Simulation summary

When EtCOOH adsorbed on β-Si3N4(0001) with 6.0 F and 6.0 NH per nm² (coverage 0.67 per nm², intact) is calculated with rev-vdW-DF2//r2SCAN+rVV10 (remark: not checked against measurements), the adsorption energy (negative if bound) is -0.65 eV.